Computed values

Calculations on SrCrFeO4 in Cmc21 with PBE+U yield a lattice constant a of 8.072 Å, a lattice constant b of 18.83 Å and a lattice constant c of 5.461 Å.

With WC, we obtain for Fe2Co in R32, No. 155 ((0001) biaxial strain, ε = -2.25%) a density of states within about 0.2 eV of the Fermi level of 1.351 states/eV per atom.